Q: What does rev-vdW-DF2//r²SCAN+rVV10 give for the CF4 adsorption complex on OH-covered amorphous InGaZnO4, with 6.9 OH groups/nm² (non-dissociative adsorption, θ = 0.86 nm⁻²) (remark: not checked against measurements; one small patch, and a learned potential made the glass; the surface is metastable, as it has a lower form)?
A: The E_ad (negative values indicate attraction to the surface) is -0.22 eV.

Task: estimate the HSE06 ΔSCF on r²SCAN+rVV10 geometries result for a Cl atom (bonded to Si of the surface) of reacted Si(nPr)Cl3 (split into C3H7Cl2Si (on O) and Cl (on Si)) on dehydrated a-SiO2 surface carrying free OH groups (1.4 per nm²) alongside strained, exposed Si atoms (coverage 0.69 × 10¹⁴ cm⁻²) (remark: not checked against measurements; one small patch, and a learned potential made the glass; the surface is metastable, as it has a lower form; other products may be lower).
Answer: core-level Cl 2p3/2 binding-energy shift (relative to Cl bonded to Si in gaseous Si(nPr)Cl3) -0.07 eV